scalar-relativistic PBE0 predicts that an isolated pair of neutral W and Hg atoms (lowest electronic state found, relative to the separate atoms) (remark: not checked against measurements) has an interatomic potential energy U(r) at r = 1 Å of 327.8 eV and an interatomic potential energy U(r) at r = 1.1 Å of 206.7 eV.
scalar-relativistic CCSD(T) gives an isolated neutral N–Cs atom pair (lowest electronic state found, relative to the separated-atom limit) (remark: not checked against measurements) an interatomic potential energy U(r) at r = 0.5 Å of 790.5 eV, an interatomic potential energy U(r) at r = 0.6 Å of 454.4 eV, an interatomic potential energy U(r) at r = 0.7 Å of 278.1 eV, an interatomic potential energy U(r) at r = 0.8 Å of 176.9 eV, an interatomic potential energy U(r) at r = 0.9 Å of 112.7 eV and an interatomic potential energy U(r) at r = 1 Å of 70.18 eV.
scalar-relativistic LDA predicts that an isolated neutral Si–Ru atom pair (lowest electronic state found, relative to the separated-atom limit) (remark: not checked against measurements) has an interatomic potential energy U(r) at r = 0.2 Å of 11096.1 eV, an interatomic potential energy U(r) at r = 0.25 Å of 6792.1 eV, an interatomic potential energy U(r) at r = 0.3 Å of 4450.1 eV, an interatomic potential energy U(r) at r = 0.35 Å of 3090.3 eV, an interatomic potential energy U(r) at r = 0.4 Å of 2209.1 eV and an interatomic potential energy U(r) at r = 0.45 Å of 1580.1 eV.
scalar-relativistic PBE0 predicts that an isolated neutral S–Fe atom pair (lowest electronic state found, relative to the separated-atom limit) (remark: not checked against measurements) has an interatomic potential energy U(r) at r = 1.1 Å of 35.27 eV, an interatomic potential energy U(r) at r = 1.2 Å of 21.56 eV, an interatomic potential energy U(r) at r = 1.3 Å of 12.63 eV, an interatomic potential energy U(r) at r = 1.4 Å of 6.610 eV, an interatomic potential energy U(r) at r = 1.5 Å of 2.546 eV and an interatomic potential energy U(r) at r = 1.6 Å of -0.269 eV.
scalar-relativistic LDA predicts that an isolated pair of neutral Cs and W atoms (lowest electronic state found, relative to the separate atoms) (remark: not checked against measurements; lacks spin-orbit coupling, which matters here) has an interatomic potential energy U(r) at r = 1.2 Å of 135.2 eV, an interatomic potential energy U(r) at r = 1.3 Å of 90.13 eV, an interatomic potential energy U(r) at r = 1.4 Å of 59.74 eV, an interatomic potential energy U(r) at r = 1.5 Å of 39.46 eV, an interatomic potential energy U(r) at r = 1.6 Å of 25.92 eV and an interatomic potential energy U(r) at r = 1.8 Å of 10.53 eV.
scalar-relativistic MP2 predicts that an isolated neutral Zn–Y atom pair (lowest electronic state found, relative to the separated-atom limit) (remark: not checked against measurements) has an interatomic potential energy U(r) at r = 0.9 Å of 201.0 eV, an interatomic potential energy U(r) at r = 1 Å of 127.9 eV, an interatomic potential energy U(r) at r = 1.1 Å of 83.35 eV, an interatomic potential energy U(r) at r = 1.2 Å of 55.00 eV, an interatomic potential energy U(r) at r = 1.3 Å of 36.77 eV and an interatomic potential energy U(r) at r = 1.4 Å of 25.04 eV.
scalar-relativistic r2SCAN gives an isolated pair of neutral Ru and Cd atoms (lowest electronic state found, relative to the separate atoms) (remark: not checked against measurements) an interatomic potential energy U(r) at r = 1.4 Å of 41.54 eV, an interatomic potential energy U(r) at r = 1.5 Å of 27.59 eV, an interatomic potential energy U(r) at r = 1.6 Å of 18.27 eV, an interatomic potential energy U(r) at r = 1.8 Å of 7.275 eV, an interatomic potential energy U(r) at r = 2 Å of 2.510 eV and an interatomic potential energy U(r) at r = 2.2 Å of 0.578 eV.
scalar-relativistic PBE0 predicts that an isolated neutral He–Ag atom pair (lowest electronic state found, relative to the separated-atom limit) (remark: not checked against measurements) has an interatomic potential energy U(r) at r = 2.2 Å of 0.286 eV, an interatomic potential energy U(r) at r = 2.4 Å of 0.172 eV, an interatomic potential energy U(r) at r = 2.6 Å of 0.102 eV and an interatomic potential energy U(r) at r = 2.8 Å of 0.059 eV.
scalar-relativistic Hartree-Fock gives an isolated neutral Na–W atom pair (lowest electronic state found, relative to the separated-atom limit) (remark: not checked against measurements) an interatomic potential energy U(r) at r = 0.25 Å of 7765.0 eV, an interatomic potential energy U(r) at r = 0.3 Å of 4953.3 eV, an interatomic potential energy U(r) at r = 0.35 Å of 3291.3 eV, an interatomic potential energy U(r) at r = 0.4 Å of 2281.1 eV, an interatomic potential energy U(r) at r = 0.45 Å of 1630.8 eV and an interatomic potential energy U(r) at r = 0.5 Å of 1186.9 eV.
scalar-relativistic MP2 predicts that an isolated neutral Ru–Ag atom pair (lowest electronic state found, relative to the separated-atom limit) (remark: not checked against measurements; less sure, as one determinant describes the pair poorly) has an interatomic potential energy U(r) at r = 0.5 Å of 2970.6 eV.
scalar-relativistic CCSD(T) gives an isolated neutral Kr–Cd atom pair (lowest electronic state found, relative to the separated-atom limit) (remark: not checked against measurements) an interatomic potential energy U(r) at r = 2.8 Å of 0.526 eV, an interatomic potential energy U(r) at r = 3 Å of 0.293 eV, an interatomic potential energy U(r) at r = 3.25 Å of 0.133 eV and an interatomic potential energy U(r) at r = 3.5 Å of 0.052 eV.
scalar-relativistic ωB97M-V gives an isolated neutral N–Ca atom pair (lowest electronic state found, relative to the separated-atom limit) (remark: not checked against measurements) an interatomic potential energy U(r) at r = 1.5 Å of 0.806 eV, an interatomic potential energy U(r) at r = 1.6 Å of -0.224 eV and an interatomic potential energy U(r) at r = 1.8 Å of -1.063 eV.